Computed values

Formula; Symmetry; System; Functional; Remark; Result; experiment
La0.25Y0.75VO3; P21/c; random alloy; HSE06 hybrid DFT; -; computed E_gap 2.47 eV; -
(001) monoclinic Ca₂ScMoO₆ surface; P2₁/c, #14; top layer Ca₂O₂, then 2 O, from the bulk band edges; r2SCAN+U; -; ionization potential 3.07 eV; -
CHKN2; P212121; (011) surface, ending in H over H and N, from the bulk band edges; HSE06 hybrid DFT; -; conduction band minimum below the vacuum level 0.33 eV; -
anatase titanium dioxide; I4₁/amd, #141; magnesium on the titanium site neighboring niobium on the titanium site; HSE06 hybrid DFT; the host may rearrange around Mg_Ti–Nb_Ti(+1); "ε(+/-) − E_v 1.02 eV; E_c − ε(+/-) 2.63 eV"; -
tetragonal Nb₅Ni₄P₄; I4/m, #87; -; r2SCAN meta-GGA; -; computed E_gap 0.00 eV; -
alpha-magnesium pyrovanadate; -; nitrogen on the oxygen site, 4e (0.17, 0.13, 0.96); r2SCAN with HSE06 band edges; further charges may be stable; "zero-phonon energy for electron capture at a centre of charge 0 2.25 eV; d_FC (electron capture, initial charge state 0) 0.81 eV; mean phonon energy E_ph for capture of an electron by the 0 charge state 84 meV; lower limit of the Huang-Rhys parameter for electron capture at q = 0 9.6; classical energy barrier to non-radiative electron capture by the defect in charge state 0 0.64 eV; vertical emission energy for radiative electron capture by the 0 state 1.44 eV"; -
Pb2UO2(PO4)2; P-1; -; r2SCAN meta-GGA; -; "distance to the convex hull 0.0 meV atom⁻¹; cohesive energy of the solid 5.57 eV/atom; ρ 6.23 g/cm³; formation energy with SOC -2.445 eV/atom"; density 6.23 g/cm³ (parsonsite)
silicon; -; hydrogen interstitial defect neighboring a hydrogen interstitial defect; HSE06 hybrid DFT; -; "binding energy of the complex (energy cost of separating the pair) for p-type limit, E_F = E_v 0.42 eV; binding energy of the complex (energy cost of separating the pair) for E_F = E_v + E_g/2 1.57 eV; binding energy of the complex (energy cost of separating the pair) for n-type limit, E_F = E_c 1.32 eV; binding energy of the complex (energy cost of separating the pair) for neutral defects 2.32 eV"; -
LaY15O24; C2; (001) surface, ending in YO3 over LaY and, on the other side, ending in YO2 over O, 2 Y, YO3 and YO2; r2SCAN meta-GGA; -; "average surface formation energy 1.27 J m⁻²; offset of occupied surface levels above the VB edge 0.34 eV; bulk CBM minus lowest unoccupied surface-state energy 0.78 eV; azimuthally averaged mean surface stress (tensile > 0) 0.4 N/m"; -
(10-10) trigonal BiRuSbO₆ surface; P-31c, #163; top layer Sb (out of RuSb), then half a plane of O, half a plane of O, Ru (out of RuSb) and Bi₂O₄; r2SCAN meta-GGA; -; computed surface electronic gap 0.25 eV; -
ferroelectric lithium tantalate; R3c, #161; molybdenum on the lithium site; r2SCAN with HSE06 band edges; further charges may be stable; "zero-phonon line energy E_ZPL for capture of a hole by the defect with charge +3 2.80 eV; reorganisation energy λ for hole capture by a centre of charge +3 1.10 eV; average phonon energy ⟨ħω⟩ for hole trapping at a defect of charge +3 70 meV; lower bound on the Huang–Rhys factor S for hole capture in charge state +3 15.7; classical activation barrier to radiationless hole capture at a centre of charge +3 0.66 eV; luminescence band maximum for radiative capture of a hole by the defect with charge +3 1.70 eV"; -
La2MgRuO6; R-3; (10-11) surface, ending in half a plane of Ru over O, from the bulk band edges; r2SCAN meta-GGA; -; ionization potential 3.95 eV; -